Compound & Space group & Theory & Result \\
\hline
Na3Tl(NO3)4 & R32, rhombohedral & r2SCAN & hole mass (in the ab plane) 11 m_e \\
ScWCr & Imma, orthorhombic & r2SCAN & mean Bader basin volume (Sc) 11.4 Å³; mean Bader basin volume (W) 24.6 Å³; mean Bader basin volume (Cr) 16.2 Å³ \\
BaLuCo4O7 & Cc & r2SCAN+U & electron effective mass 35.00 m_e \\
Mn2NbV3O12 & Pm, monoclinic & r2SCAN+U & magnetisation 0.56 T \\